According to DFT-PBE, Al₃Ga₂YN₆ (space group P3m1, trigonal) (+2% biaxial strain in the (11-20) plane) has an a-axis length of 3.292 Å, a cell length c of 16.25 Å, a density ρ of 4.352 g/cm^3, a mean nearest-neighbor separation of 1.968 Å, a smallest first-neighbour distance of gallium of 1.993 Å and a longest Ga–neighbour distance in the first coordination sphere of 2.019 Å. According to DFT-PBE, TiHf₃N₄ (space group I4/mmm, tetragonal) (+1.2% biaxial strain in the (001) plane) has an a-axis length of 4.536 Å, a cell length c of 8.907 Å, a density ρ of 11.59 g/cm^3, a mean nearest-neighbor separation of 2.226 Å, a smallest first-neighbour distance of nitrogen of 2.222 Å and a longest N–neighbour distance in the first coordination sphere of 2.268 Å. At the PBE+D3(BJ) level, SnMo₃S₅Se₃ (space group P3m1, trigonal) shows an a-axis length of 3.308 Å, a cell length c of 24.39 Å, a density ρ of 5.776 g/cm^3, a mean nearest-neighbor separation of 2.491 Å, a smallest first-neighbour distance of selenium of 2.533 Å and a longest Se–neighbour distance in the first coordination sphere of 2.542 Å. At the DFT (r2SCAN) level, B₆N₅As (space group Cm, monoclinic) (at 12 GPa) shows an a-axis length of 9.974 Å, a lattice parameter b of 2.655 Å, a cell length c of 6.439 Å, a density ρ of 4.257 g/cm^3, a mean nearest-neighbor separation of 1.590 Å and a smallest first-neighbour distance of arsenic of 1.841 Å.